compound, symmetry, method, result
MnCo2Al3, P4/mmm, r2SCAN, mean vibrational wavenumber of the Mn sublattice 212 1/cm; mean vibrational wavenumber of the Co sublattice 222 1/cm; mean vibrational wavenumber of the Al sublattice 319 1/cm
aluminium arsenite, R-3, r2SCAN+rVV10, mean vibrational wavenumber of the Al sublattice 436 1/cm; mean vibrational wavenumber of the As sublattice 250 1/cm; mean vibrational wavenumber of the O sublattice 501 1/cm
Pd2Te3, P-3m1, r2SCAN+rVV10, mean vibrational wavenumber of the Pd sublattice 124 1/cm; mean vibrational wavenumber of the Te sublattice 103 1/cm
BKLi2O3, Pnma, r2SCAN, mean vibrational wavenumber of the K sublattice 121 1/cm; mean vibrational wavenumber of the Li sublattice 453 1/cm; mean vibrational wavenumber of the B sublattice 899 1/cm; mean vibrational wavenumber of the O sublattice 449 1/cm
Cu3Si, I4/mmm, r2SCAN, mean vibrational wavenumber of the Cu sublattice 164 1/cm; mean vibrational wavenumber of the Si sublattice 254 1/cm
S8V7, P-1, r2SCAN, average phonon frequency 244 1/cm; equivalent Debye temperature for the first phonon frequency moment 469 K; width of the widest forbidden frequency range between phonon bands 0 1/cm; zero-point vibrational energy 45.5 meV per atom; constant-volume specific heat capacity at 298 K 0.539 J/g·K
B2 NiAl, Pm-3m, r2SCAN, mean vibrational wavenumber of the Ni sublattice 170 1/cm; mean vibrational wavenumber of the Al sublattice 307 1/cm
yttrium sesquisulfide, Pnma, r2SCAN, mean vibrational wavenumber of the Y sublattice 147 1/cm; mean vibrational wavenumber of the S sublattice 236 1/cm